Co2Ag2Cu3 in R3m by DFT (PBEsol) => average volume per atom 12.8 A^3/atom
AuCu7 in Fm-3m by DFT (LDA) => ΔEf 0.01 eV per atom
ZnLi2Br2I2 in P1, No. 1, [010] axis strained by +2%, remaining dimensions unchanged by DFT (r2SCAN) (remark: doubtful) => hole conductivity effective mass (directional harmonic mean) 1.276 mₑ
Ga2Cu2SeTe3 in P1, No. 1 by hybrid DFT (HSE06) => calculated E_gap 1.28 eV
Pb5Ti3 in Pmmm, No. 47 by DFT (PBEsol) => average volume per atom 23.1 A^3/atom
GaAu2Mg2 in Immm, No. 71 by DFT (LDA) => average volume per atom 18.2 A^3/atom
rock salt mercury sulfide in Fm-3m, No. 225 by DFT (PBEsol) => ΔEf -0.06 eV per atom; vs experimental value: HgS (phase not stated): formation enthalpy = -58.16 kJ/mol (298 K)
zirconium molybdate in P-3m1, No. 164 by rev-vdW-DF2 => calculated lowest direct bandgap 3.188 eV
In2CuPt2MnTi2 in P-4m2, No. 115, lattice fixed to that of Ti2MnPt2CuAl2 by MACE-MPA-0 (machine-learned potential) => polycrystalline shear modulus in the Voigt-Reuss-Hill approximation 46.71 GPa, Young's modulus E in the Hill approximation 132.4 GPa, elastic constant C11 392.5 GPa, elastic constant C12 138.3 GPa, elastic constant C13 262.5 GPa, elastic constant C33 279.7 GPa
InGa2ZnBa in I-4m2, No. 119 by DFT (r2SCAN) => calculated E_gap 0.00 eV
Bi2TeO6 in Cmce, No. 64, under biaxial strain of -3% in the (100) plane by DFT (r2SCAN) (remark: doubtful) => strain-induced change in total energy 19.84 meV atom⁻¹
La2HfRh4Ge3 in P-4m2 by MACE-MPA-0 (machine-learned potential) (remark: without LO-TO splitting) => ω_max(Γ) 211 1/cm
BaLaPd2P2 in P-3m1, -3.6% biaxial strain in the (0001) plane by DFT (LDA) => density of states within about 0.2 eV of the Fermi energy 0.299 states/eV per atom
UNi5 in F-43m, +4.5% biaxial strain in the (111) plane by DFT (r2SCAN) => lowest Γ-point phonon frequency excluding acoustic modes (imaginary reported as negative) 67.09 1/cm
Ni4Pd3Fe in I4/mmm, No. 139 by DFT (r2SCAN) => elastic constant C13 163.1 GPa, elastic constant C33 255.3 GPa, elastic constant C44 116.6 GPa, maximum local spin moment 3.333 Bohr magnetons, orbital moment m_orb of the most strongly magnetic element 0.055 Bohr magnetons, ν (Hill average) 0.312
chalcopyrite AgGaS2 in I-42d, +1.6% biaxial strain in the (110) plane, other dimensions held by hybrid DFT (HSE06) => calculated lowest direct bandgap 2.182 eV, hole conductivity effective mass (directional harmonic mean) 0.573 mₑ, average of the two in-plane principal stresses (tension taken as positive) 2.189 GPa; vs experimental value: unstrained AgGaS2 (I-42d): band gap = 2.67 eV